When tetragonal CuAlSi$_2$As$_4$ (I$\bar{4}$) (temperature: 300, carriers: holes, doping: 18) is calculated with AMSET in r2SCAN with spin-orbit coupling, the AMSET-calculated thermoelectric power at a hole density of 10¹⁸ cm⁻³ and 300 K is 436 uV/K.